formula  theory  remark  log10 of an upper bound on the high-pressure rate constant in s⁻¹ (200 °C)  log10 of an upper bound on the high-pressure rate constant in s⁻¹ (300 °C)  log10 of an upper bound on the high-pressure rate constant in s⁻¹ (400 °C)
gas-phase reaction [AlMe2(OAc)]2 → 2 AlMe2(OAc)  a collision-limit estimate on PBE0-D3(BJ)  not checked against measurements  5.1  7.4  9.1
gas-phase reaction [In(NMe2)3]2 → 2 In(NMe2)3  a collision-limit estimate on r2SCAN-D4//PBE0-D3(BJ)  not checked against measurements  -1.4  2.2  4.8